Calculated properties

AlB2-type MgB₂ (space group No. 191), dilute Nb impurity; r²SCAN; Mg-site substitutional solution enthalpy of Nb -2.12 eV; enthalpy of solution of Nb substituting for Mg at the solubility limit 0.22 eV; misfit volume of substitutional niobium on the magnesium sublattice -1.6 Å³; solute–vacancy binding energy of Nb substituting for Mg -0.27 eV